Simulation summary

r2SCAN + spin-orbit coupling gives Ra2ZnTeO6 (Fm-3m) a VB spin splitting of 0.00 meV, a VB spin-splitting coefficient α of 0.00 eV Å, a SOC-induced conduction-band spin splitting of 0.00 meV and a conduction-band spin-splitting constant α of 0.00 eV Å.